Calculations on rhombohedral GeSi2N4 [R3m] with PBE yield a static dielectric constant κ of 13.8.
With PET-OMAD-S+D3(BJ) (machine-learned potential), we obtain for rhombohedral Li2TaNbO6 [R3] (+4.5% [1-100] uniaxial strain) a strain energy of 11.29 meV atom⁻¹ and a uniaxial stress (tension positive) of 7.533 GPa.